Simulation summary

AM05 predicts that alpha-bismuth(III) oxide (P2_1/c) (-1.5% biaxial strain in the (010) plane) has a calculated E_gap of 2.22 eV. Experimentally, unstrained Bi2O3 (P21/c) has a band gap of 2.8 eV (approximate). r2SCAN predicts that FeB-type manganese monoboride (no spin) has a calculated E_gap of 0.00 eV. Measurements on MnB (Pnma) find a band gap of 0 eV (a metal, no gap). PBEsol predicts that TiCdSb2 (R3m) has a calculated E_gap of 0.00 eV. GW (G0W0 from LDA) gives InAl2P3 (P3m1) a calculated E_gap of 1.87 eV. PBEsol gives MoVH (Cm) (on the lattice of TiMoH) a calculated E_gap of 0.00 eV. PBE predicts that manganese selenide (Fm-3m) (on the lattice of MnS) has a calculated E_gap of 0.00 eV. In experiments on unstrained MnSe (NaCl type, Fm-3m), the band gap is 2.5 eV. HSE06@PBE gives HfSnO4 (Cmmm) a calculated E_gap of 4.20 eV. HSE06@PBE predicts that GaInS2 (P-6m2) (-1.5% uniaxial strain along [0001]) has a calculated E_gap of 1.71 eV. LDA gives Zr3HfSi4 (Pm) a calculated E_gap of 0.00 eV. r2SCAN predicts that Zn2CdS3 (I-4m2) (+2% biaxial strain in the (001) plane) has a calculated E_gap of 2.01 eV. HSE06@PBE predicts that zinc metaphosphate (C2/c) (+6.75% shear strain between [001] and [010]) has a calculated E_gap of 6.64 eV. LDA gives InCu2YO4 (C2/m) (on the lattice of ScCu2InO4) a calculated E_gap of 1.43 eV. LAK predicts that Ta6C5 (C2/m) has a calculated E_gap of 0.00 eV. PBE0@PBE predicts that cubic strontium stannate has a calculated E_gap of 3.34 eV. In the lab, SrSnO3 (Pnma) shows a band gap of 3.93 eV. PBE+U predicts that CuSe (P42/mmc) has a calculated E_gap of 0.00 eV. PBE predicts that GaSc5N6 (P4/mmm) (+1% biaxial strain in the (001) plane) (remark: doubtful: so small a gap may close between the k-points) has a calculated E_gap of 0.07 eV. HSE06@PBE predicts that Al2AsSb (C222) (-4.5% uniaxial strain along [100]) has a calculated E_gap of 1.44 eV. LDA gives HfMoO5 (Cm) (Cm order with 71% unlike pairs) a calculated E_gap of 1.59 eV. HSE06 gives titanium dioxide (P4_2/mnm) (on the lattice of SnO2) a calculated E_gap of 2.96 eV. In experiments on unstrained TiO2 (rutile, P42/mnm), the band gap is 3.05 eV (298 K). GW (G0W0 from LDA) gives hafnium oxydifluoride (P4/mmm) (at 3 GPa) a calculated E_gap of 6.85 eV. r2SCAN gives zinc telluride (F-43m) (at 2 GPa) a calculated E_gap of 2.06 eV. Experimentally, ZnTe (F-43m) at ambient pressure has a band gap of 2.3 eV (300 K). PBE gives GeHfN2 (R-3m) a calculated E_gap of 0.17 eV. PBE gives a sheet of Sc4NOCl4 a calculated E_gap of 0.00 eV. GW (G0W0 from LDA) predicts that Cd2BeSe3 (P3m1) has a calculated E_gap of 1.60 eV. LDA predicts that Ga5CuSe8 (F-43m) has a calculated E_gap of 0.00 eV. GW (G0W0 from PBE) predicts that MgCdZnO3 (P3m1) (+1.5% uniaxial strain along [0001]) has a calculated E_gap of 1.13 eV. GW (G0W0 from PBE) gives zincblende tin carbide a calculated E_gap of 1.03 eV. revPBE+D3(BJ) predicts that CrB-type CaSi (Cmcm) has a calculated E_gap of 0.00 eV. LDA gives NbZrF6 (Fm-3m) a calculated E_gap of 0.00 eV. PBE gives In2GaAs3 (Cm) (Cm order) a calculated E_gap of 0.00 eV. RPBE gives Na3PAs2I2 (Fmm2) a calculated E_gap of 1.14 eV. r2SCAN predicts that NbSb2O6 (Pbca) has a calculated E_gap of 0.00 eV.